r2SCAN+D3(BJ)-ATM gives monoclinic K2SnCl2I4 (C2/m) (remark: doubtful) an average high-frequency dielectric constant of 3.756 and a polarization-averaged long-wavelength refractive index of 1.938.
DFT-PBEsol predicts that rhombohedral ScAlN2 (R3m) (-3% biaxial strain in the (11-20) plane) has a calculated bandgap of 2.8 eV.
DFT-r2SCAN predicts that rhombohedral Mg3ZnS3Te (R3m) (remark: without LO-TO splitting) has a highest phonon wavenumber at q = 0 (without LO–TO splitting) of 333 cm⁻¹.
LAK predicts that monoclinic Na2TlInBr4 (P2/m) has a calculated bandgap of 2.9 eV.
SevenNet-0 (machine-learned potential) gives CuNiSn4 (P4/mmm) a Hill-averaged shear modulus GH of 13.48 GPa, a Young's modulus (Voigt–Reuss–Hill average) of 37.73 GPa, a C11 of 82.60 GPa, a C12 of 59.16 GPa, a C13 of 48.98 GPa and a C33 of 85.95 GPa.
DFT-r2SCAN predicts that rhombohedral HgIn4Sb4S (R3m) has a V/N of 34 Å3/atom.
PET-OMAD-S (machine-learned potential) predicts that monoclinic Cd2PbHgSTe3 (Pm) has a θD from the mean sound velocity of 105.8 K.
rev-vdW-DF2 gives 3R-MoSe2 (-1.2% biaxial strain in the (0001) plane) a strain-induced change in total energy of 4.167 meV atom⁻¹ and an average in-plane stress (σxx + σyy)/2 (tensile > 0) of -2.621 GPa.